Chevrel phase CdMo₆Se₈ by r²SCAN → position of the reflectivity dip 470 nm, dip reflectance 37 %
Au3SbS3 (R3c), 121Sb Mössbauer spectrum by r²SCAN → Sb Mössbauer isomer shift with respect to InSb -4.67 mm/s, Mössbauer quadrupole coupling of antimony 8.98 mm/s, Sb-site V_zz -20.5 ×10²¹ V/m², EFG asymmetry parameter η at the Sb site 0.00
rhombohedral Tl₂SrHgBr₆ (R3) by r²SCAN+rVV10 → electron band mass 1.60 m_e
rhombohedral RhPdPt₂ (R3̄m) by r²SCAN → net magnetic moment μ 0.57 μB per atom
La5IrIn (P4/mmm) by r²SCAN → DOS at E_F 1.10 per eV per atom
monoclinic Tl₃UTe₄ (P2/c) by r²SCAN+rVV10 → formation enthalpy -0.56 eV atom⁻¹
monoclinic Sr₂Pd₂Ge (C2/c) by r²SCAN → orbital-resolved DOS at E_F for Sr 4d (eV⁻¹ per Sr atom) 0.46, orbital-resolved DOS at E_F for Pd 4d (eV⁻¹ per Pd atom) 0.29, orbital-resolved DOS at E_F for Ge 4s (eV⁻¹ per Ge atom) 0.035, orbital-resolved DOS at E_F for Ge 4p (eV⁻¹ per Ge atom) 0.92
Fr2LiSbBr6 (Fm-3m) by r²SCAN+rVV10 → Fr-site V_zz 0.00 ×10²¹ V/m², Li-site V_zz 0.00 ×10²¹ V/m², Sb-site V_zz 0.00 ×10²¹ V/m², Br-site V_zz 26.0 ×10²¹ V/m², EFG asymmetry parameter η at the Br site 0.00, absolute value of the nuclear quadrupole coupling constant of bromine 194 MHz
cubic perovskite potassium trifluoromanganate by HSE → largest absolute integrated magnetization in any Mn atomic sphere 4.24 Bohr magnetons; vs experimental value: ordered moment = 5 μB (perovskite, for Mn)
tetragonal Rb₂AmO₄ (I4/mmm) by r²SCAN → average volume per atom 18.6 Å³/atom
rhombohedral Ba₂Sr₂Sn₁₅ (R3̄m) by r²SCAN → σ_abs/V for a small spherical nanoparticle in water at λ = 400–700 nm 11 μm²/μm³, σ_abs/V for a small spherical nanoparticle in water at λ = 700–1350 nm 3.7 μm²/μm³
rhombohedral ordered Sn₀.₅Ge₀.₅Se (R3m) by r²SCAN+rVV10 → computed band-gap energy 0.08 eV